First-principles data

Q: What does r²SCAN+rVV10 give for SrSnGeO5 [P-1]?
A: The density is 5.59 g/cm³, the energy above competing phases is -24 meV/atom and the cohesive energy is 5.33 eV/atom.